compound & system & functional & remark & segregation energy from a substitutional site in bulk Ru (negative if bound) [eV] \\
\hline
Ti at the (10$\bar{1}$3)[1$\bar{2}$10] symmetric tilt grain boundary of hcp Ru & replacing ruthenium 3.6 Å from the grain-boundary plane, one solute atom for every 0.67 nm² & DFT (r2SCAN) & this method missed its lab check & 0.02 \\